Relaxed structures from a DFT study of Bi on Si's site next to Se on Si's site in Si (Fd-3m)

They can include metastable forms, forms that only their symmetry keeps from distorting, and reference structures, such as a clean host or a free molecule. Many lattices were held, and may come from another functional. Learned potentials proposed many of the starting structures, and made any amorphous part.

A supercell with the defect (1 Bi, 1 Se and 214 Si atoms, charge +1), relaxed in r2SCAN:
216
Lattice="16.3327 0 0 0 0 16.3327 0 -16.3327 0" pbc="T T T"
Si 6.12 -15.651 0.679
Si 0.681 -15.648 0.687
Si 11.561 -15.648 0.692
Si 3.406 -12.931 0.683
Si 8.844 -12.928 0.683
Si 14.286 -12.923 0.692
Si 0.682 -10.195 0.694
Si 6.124 -10.209 0.68
Si 11.566 -10.206 0.683
Si 3.406 -7.49 0.677
Si 8.847 -7.487 0.681
Si 14.288 -7.482 0.679
Si 0.68 -4.766 0.68
Si 6.128 -4.768 0.677
Si 11.568 -4.767 0.685
Si 3.404 -2.043 0.68
Si 8.832 -2.043 0.695
Si 14.286 -2.043 0.687
Si 4.766 -14.289 2.041
Si 10.205 -14.285 2.049
Si 15.651 -14.287 2.044
Si 2.042 -11.566 2.037
Si 7.485 -11.567 2.042
Si 12.925 -11.565 2.049
Si 4.766 -8.848 2.04
Si 10.207 -8.846 2.042
Si 15.649 -8.846 2.041
Si 2.044 -6.131 2.034
Si 7.487 -6.126 2.04
Si 12.928 -6.127 2.042
Si 4.77 -3.405 2.034
Si 10.204 -3.402 2.038
Si 15.652 -3.406 2.039
Si 2.045 -0.68 2.039
Si 7.485 -0.677 2.042
Si 12.926 -0.679 2.044
Si 3.408 -15.654 3.398
Si 8.848 -15.651 3.407
Si 14.293 -15.654 3.403
Si 0.68 -12.921 3.395
Si 6.126 -12.931 3.401
Si 11.566 -12.928 3.41
Si 3.406 -10.213 3.398
Si 8.847 -10.209 3.403
Si 14.288 -10.209 3.407
Si 0.684 -7.501 3.388
Si 6.128 -7.49 3.4
Si 11.569 -7.488 3.402
Si 3.411 -4.772 3.39
Si 8.85 -4.768 3.399
Si 14.292 -4.77 3.398
Si 0.684 -2.046 3.395
Si 6.138 -2.045 3.389
Si 11.559 -2.041 3.396
Si 2.048 -14.275 4.743
Si 15.654 -6.152 4.736
Si 2.051 -3.411 4.743
Si 12.914 -3.409 4.743
Si 4.79 -0.682 4.738
Si 7.486 -14.289 4.761
Si 12.933 -14.294 4.764
Si 4.767 -11.569 4.76
Si 10.207 -11.567 4.767
Si 15.653 -11.571 4.768
Si 2.045 -8.854 4.756
Si 7.488 -8.848 4.762
Si 12.928 -8.847 4.762
Si 4.769 -6.129 4.759
Si 10.208 -6.128 4.76
Si 7.493 -3.405 4.757
Si 10.211 -0.681 4.769
Si 15.658 -0.686 4.756
Si 0.703 -15.65 6.091
Si 6.129 -15.654 6.12
Si 11.576 -15.647 6.133
Si 3.407 -12.93 6.121
Si 8.844 -12.931 6.122
Si 14.285 -12.936 6.133
Si 0.681 -10.208 6.123
Si 6.129 -10.213 6.121
Si 11.569 -10.206 6.122
Si 3.411 -7.5 6.116
Si 8.851 -7.49 6.122
Si 14.292 -7.491 6.12
Si 0.705 -4.818 6.072
Si 6.137 -4.772 6.117
Si 11.568 -4.768 6.121
Si 3.452 -2.066 6.075
Si 14.289 -2.067 6.09
Si 8.847 -2.043 6.124
Si 15.603 -3.528 7.361
Si 2.162 -0.631 7.366
Si 4.784 -14.275 7.48
Si 10.201 -14.287 7.487
Si 15.693 -14.292 7.478
Si 2.049 -11.565 7.479
Si 7.49 -11.566 7.485
Si 12.926 -11.562 7.488
Si 4.772 -8.854 7.483
Si 10.205 -8.851 7.486
Si 15.652 -8.849 7.483
Si 2.052 -6.146 7.476
Si 7.493 -6.131 7.483
Si 12.914 -6.146 7.48
Si 4.784 -3.411 7.477
Si 10.205 -3.408 7.48
Si 7.488 -0.68 7.483
Si 12.934 -0.721 7.478
Si 3.436 -15.65 8.824
Si 8.84 -15.648 8.846
Si 14.147 -15.505 8.773
Si 6.132 -12.921 8.847
Si 11.507 -12.87 8.84
Si 3.405 -10.208 8.847
Si 8.833 -10.195 8.845
Si 14.287 -10.202 8.846
Si 0.685 -7.494 8.843
Si 6.139 -7.501 8.843
Si 11.559 -7.494 8.848
Si 3.456 -4.818 8.822
Si 8.847 -4.766 8.847
Si 14.288 -4.798 8.824
Si 6.133 -2.046 8.843
Si 0.677 -12.907 8.85
Si 11.548 -2.037 8.851
Bi 0.531 -1.903 8.997
Si 2.049 -14.292 10.167
Si 7.483 -14.287 10.209
Si 12.84 -14.203 10.221
Si 4.76 -11.571 10.207
Si 15.645 -11.555 10.215
Si 10.174 -11.534 10.22
Si 2.045 -8.849 10.208
Si 7.486 -8.846 10.211
Si 12.926 -8.844 10.209
Si 4.791 -6.152 10.206
Si 10.212 -6.119 10.208
Si 15.658 -6.132 10.202
Si 7.488 -3.406 10.208
Si 12.934 -3.409 10.167
Si 4.772 -0.686 10.202
Si 10.193 -0.674 10.215
Si 2.166 -3.528 10.257
Se 15.013 -0.038 10.847
Si 6.124 -15.654 11.567
Si 11.542 -15.644 11.58
Si 3.395 -12.936 11.575
Si 8.835 -12.923 11.574
Si 14.281 -12.905 11.579
Si 0.681 -10.202 11.573
Si 6.121 -10.209 11.572
Si 11.561 -10.197 11.574
Si 3.408 -7.491 11.568
Si 8.848 -7.482 11.572
Si 14.292 -7.486 11.568
Si 0.703 -4.798 11.572
Si 6.129 -4.77 11.568
Si 11.576 -4.755 11.576
Si 3.437 -2.066 11.571
Si 8.84 -2.043 11.574
Si 0.755 -15.505 11.713
Si 14.147 -2.115 11.713
Si 4.763 -14.293 12.927
Si 10.191 -14.281 12.94
Si 2.039 -11.562 12.934
Si 7.479 -11.565 12.935
Si 12.92 -11.553 12.94
Si 4.766 -8.847 12.931
Si 10.205 -8.839 12.935
Si 15.651 -8.844 12.934
Si 2.048 -6.146 12.946
Si 7.486 -6.127 12.932
Si 12.933 -6.124 12.927
Si 4.784 -3.409 12.946
Si 10.2 -3.401 12.936
Si 15.693 -3.409 12.926
Si 2.049 -0.721 12.926
Si 7.483 -0.679 12.934
Si 15.639 -14.203 13.02
Si 12.839 -0.671 13.021
Si 3.394 -15.647 14.284
Si 8.835 -15.648 14.299
Si 14.28 -15.644 14.318
Si 6.118 -12.927 14.294
Si 11.564 -12.926 14.296
Si 3.405 -10.205 14.291
Si 8.844 -10.206 14.294
Si 14.286 -10.197 14.299
Si 0.679 -7.494 14.301
Si 6.125 -7.488 14.291
Si 11.566 -7.479 14.294
Si 3.406 -4.768 14.292
Si 8.842 -4.767 14.292
Si 14.284 -4.755 14.284
Si 0.676 -2.037 14.312
Si 6.132 -2.041 14.301
Si 0.687 -12.87 14.353
Si 11.507 -2.051 14.353
Si 15.652 -6.119 15.648
Si 4.758 -0.681 15.649
Si 2.04 -14.287 15.659
Si 7.478 -14.285 15.655
Si 12.92 -14.281 15.669
Si 4.76 -11.567 15.653
Si 10.205 -11.565 15.655
Si 15.64 -11.535 15.686
Si 2.042 -8.851 15.655
Si 7.485 -8.846 15.653
Si 12.925 -8.839 15.655
Si 4.767 -6.128 15.652
Si 10.206 -6.121 15.654
Si 2.047 -3.408 15.655
Si 7.489 -3.402 15.656
Si 12.925 -3.401 15.66
Si 10.174 -0.668 15.686
Si 15.645 -0.674 15.667
